compound	space group	system	functional	remark	result	measured
LaFeGa5	P4/mmm	on the lattice of ScFeGa5	PET-OMat-S (machine-learned potential)	-	lowest zone-center optical phonon frequency (negative if imaginary) 79.38 1/cm	-
InSiTe3	C2/m	-	DFT (LDA)	-	mean atomic volume 30.3 Å^3/atom	-
ZrNbVN3	P6322	-	MS-B86bl	-	mean atomic volume 10.9 Å^3/atom	-
LiYC	F-43m	-	DFT-PBEsol	doubtful	average high-frequency dielectric constant 12.09; n∞ (orientational average) 3.477	-
Pt2AuZn3	P4/mmm	-	MACE-MPA-0 (machine-learned potential)	without LO-TO splitting	ω_max(Γ) 180 1/cm	-
AgInSSe	Cc	-	PET-OMAD-S (machine-learned potential)	-	formation energy from the elements -0.40 eV/atom	-
HfZr2Ti3Nb3Ga3	Cmm2	-	DFT-r2SCAN	-	calculated density 7.608 g/cm^3; nearest-neighbor distance averaged over all atoms 2.822 Å; unit cell dimension a 4.774 Å; lattice parameter b 14.32 Å; cell parameter along the c axis 6.339 Å; average distance between Hf and its 14 nearest neighbours 3.090 Å	-
Li2BaZrO4	I-42m	-	MACE-MPA-0 (machine-learned potential)	-	mean atomic volume 14.7 Å^3/atom	-
ordered MgAs0.5P3.5	P1	-	DFT-r2SCAN	-	formation energy from the elements -0.38 eV/atom	-
In5GaP4As2	P3m1	-	DFT-PBEsol	without LO-TO splitting	ω_max(Γ) 349 1/cm	-
Rh2AuZn3	Cmmm	-	DFT-r2SCAN	-	density of electronic states g(E) within roughly 0.2 eV on either side of the Fermi level 0.189 states/eV per atom	-
HgSc2Se2Te2	C2	-1.5% biaxial strain in the (001) plane	DFT (LDA)	-	strain energy 1.686 meV atom⁻¹; avg. in-plane stress (+ = tension) -0.569 GPa	-
ordered MgSe0.5S0.5	P4/nmm	4 + 4 superlattice	PET-OMat-S (machine-learned potential)	-	mean atomic volume 19.4 Å^3/atom	-
HfNb3N4	Pmm2	-	DFT (LDA)	-	computed bandgap energy 0.00 eV	-
chalcostibite copper antimony disulfide	Pnma	-1.5% biaxial strain in the (001) plane, other dimensions held	DFT-r2SCAN	-	strain energy 4.011 meV atom⁻¹; avg. in-plane stress (+ = tension) -2.124 GPa	-
Ti2NbZn	I4/mmm	-	DFT-r2SCAN	-	density of electronic states g(E) within roughly 0.2 eV on either side of the Fermi level 0.999 states/eV per atom; Fermi velocity averaged over the Fermi surface 2.846 10⁵ m/s; Drude ħω_p (rms average over x, y and z) 4.085 eV; Drude ħω_p (ab-plane component) 4.044 eV; Drude plasma energy ħω_p along the c axis 4.166 eV; directionally averaged resistivity–mean free path product 9.943 10⁻¹⁶ Ω m²	-
YCuIn5	P4/mmm	-	HSEsol	-	computed bandgap energy 0.00 eV	-
ordered Hf0.5Zr0.5Se1.5Te0.5	P3m1	+2% biaxial strain in the (0001) plane	rev-vdW-DF2	without LO-TO splitting	ω_max(Γ) 237 1/cm	-
ordered Cs0.5Rb0.5HTe	Pm	on the lattice of CsRbH2Se2	EV93	-	average high-frequency dielectric constant 3.442; n∞ (orientational average) 1.855	-
ScSnTe	P4/nmm	-	SevenNet-0 (machine-learned potential)	without LO-TO splitting	ω_max(Γ) 191 1/cm	-
CsCl-type iron monosilicide	-	-	DFT-HSE06	-	mean atomic volume 10.0 Å^3/atom	-
ordered Hf0.5Ti0.5As0.5P0.5	P-6m2	-	MACE-MPA-0 (machine-learned potential)	-	bulk modulus 131 GPa	-
ordered Hf0.5Ti0.5GeC2	P3m1	on the lattice of HfTiSi2C4	DFT-PBEsol	doubtful	average high-frequency dielectric constant 13.22; n∞ (orientational average) 3.636	-
KRb3BeP2	R3m	-	DFT-r2SCAN	-	mean atomic volume 35.2 Å^3/atom	-
Fe4Al3Ge	Im-3m	-	DFT-HSE06	-	magnetic moment 0.34 μ_B/atom	-
CsLiHfBr4Cl2	C2	-	HSE03	-	computed smallest direct gap 4.482 eV	-
NaICl2	C2/c	+1% biaxial strain in the (001) plane	MS-B86bl	-	computed smallest direct gap 2.192 eV	-
Si4GeC3	P-43m	+1.6% biaxial strain in the (001) plane, other dimensions held	DFT-HSE06	-	strain energy 7.842 meV atom⁻¹; avg. in-plane stress (+ = tension) 6.074 GPa	-
RuRh3Ga4	P4/mmm	-	PET-OMAD-S (machine-learned potential)	-	mean atomic volume 13.3 Å^3/atom	-
Zr3Au	P4/mmm	-	DFT (LDA)	-	computed bandgap energy 0.00 eV	Zr3Au (Pm-3n): band gap 0 eV (a metal, no gap)
Na2HgSnSe4	I-4	-	DFT-PBEsol	doubtful	average high-frequency dielectric constant 6.137; n∞ (orientational average) 2.477	-
ZrVRu2	P4/mmm	-	MACE-MPA-0 (machine-learned potential)	-	bulk modulus 198 GPa	-